DFT results

We ran PBEsol on the neutral V_I defect in Rb2TeBr4I2 in No. 87 (relative to the pure elements, supercell of 36 atoms) and found that its defect formation energy is 1.37 eV.

When Al4NPAs2 in No. 121 is calculated with GFN1-xTB (tight binding), the c44 is 39.94 GPa, the max. Γ phonon freq. (computed cell) is 442.2 1/cm, the ν_VRH is 0.305, the empirical-model Hv is 4.968 GPa, the polycrystalline longitudinal elastic wave velocity v_l is 5.900 km s⁻¹ and the transverse acoustic velocity v_T in polycrystalline form is 3.127 km s⁻¹.